Simulation summary

compound, space group, case, method, remark, isotropic ⁷³Ge hyperfine constant [MHz], uniaxial part (A∥ − A_iso)/2 of the Ge-73 hyperfine tensor [MHz]
germanium, -, "F interstitial adjacent to a vacancy, at the measured lattice, charge -1, spin 1, about Cs symmetry, nucleus: Ge with 3 Ge at 2.45 to 2.50 Å and 1 F at 2.74 Å, with the most spin, mean of 2 alike", PBEsol on HSE06 geometries, the ground state is unsure; probably depends on the cell's size; not a gapped ground state in this method; the isotropic part lacks core polarization, -82.7, -4.78
zinc blende Si0.5Ge0.5, -, "F interstitial adjacent to substitutional B on the Ge site, an ordered alloy, charge -1, spin 1/2, about Cs symmetry, nucleus: Ge with 4 Si at 2.40 to 2.41 Å, 3.25 Å from the atom with the most spin", DD-PBE0 on HSE06 geometries, this charge is never the stable one; probably depends on the cell's size; the isotropic part lacks core polarization, -21.2, 0.33
wurtzite AlN, P63mc, "Ge on Al's site next to interstitial H, charge +1, spin 1/2, about Cs symmetry, nucleus: Ge with 4 N at 1.87 Å, part of the defect, 2.52 Å from the atom with the most spin", HSE06, this charge is never the stable one; the isotropic part lacks core polarization, -3.25, -0.27
quartz-type germanium(IV) oxide, -, "H interstitial adjacent to the H interstitial, charge +1, spin 1/2, about C1 symmetry, nucleus: Ge with 4 O at 1.73 to 1.74 Å, 3.3 Å from the atom with the most spin", r²SCAN on HSE06 geometries, this charge is never the stable one; the isotropic part lacks core polarization, -34.8, -1.15